Calculated properties

Formula & Space group & Theory & Bulk modulus [GPa] \\
\hline
moncheite (platinum ditelluride) & - & PBE+D3(BJ) & 74 \\
rhombohedral FePd & #166 & PET-OMat-S (machine-learned potential) & 159 \\
HgBe3S4 & P3m1 & GGA-PBE & 76 \\
trigonal Zn$_{3}$SeTe$_{2}$ & #156 & GGA-PBEsol & 54 \\